Calculated properties

- slab model of the tetragonal HfO<sub>2</sub> (112) surface (P42/nmc, free-standing, 8 cation layers), orientation given for a 3.6 × 3.6 × 5.2 Å bulk cell, 2×1 slab cell, adsorbate-free: r²SCAN+rVV10 (remark: not checked against measurements; it may have no barrier to the lower form; only metastable; the k-mesh can miss a band edge) ionisation energy (mean of both faces) 6.42 eV, electron affinity (mean of both faces) 2.15 eV, computed band gap (counting any surface states) 4.27 eV
- freestanding (101)-oriented ZrO<sub>2</sub> thin film 8 cation layers thick, cut from the ferroelectric orthorhombic Pca2_1 phase, polar c axis, -1.5% in-plane biaxial strain, 1 OH⁻ on the P+ face and 1 H⁺ on the P− face per 36 Å²: r²SCAN+rVV10 (remark: not checked against measurements; sensitive to the arrangement of H; the k-mesh can miss a band edge) ionisation energy (polarization's positive face) 6.09 eV, ionisation energy (polarization's negative face) 6.12 eV, electron affinity (polarization's positive face) 2.09 eV, electron affinity (polarization's negative face) 2.13 eV, computed band gap (counting any surface states) 4.00 eV
- a free-standing (111) film of 4 cation layers cut from polar orthorhombic (Pca21) Hf0.5Zr0.5O2, polar axis c, Hf and Zr in alternate planes, with 1 × (OH⁻ added on the positive face and H⁺ added on the negative face) per 45 Å² cell: one-shot HSE06 on r²SCAN+rVV10 orbitals and geometries (remark: not checked against measurements; sensitive to the arrangement of H; the k-mesh can miss a band edge) ionisation energy (polarization's positive face) 7.35 eV, ionisation energy (polarization's negative face) 6.88 eV, electron affinity (polarization's positive face) 1.91 eV, electron affinity (polarization's negative face) 1.44 eV, computed band gap (counting any surface states) 5.44 eV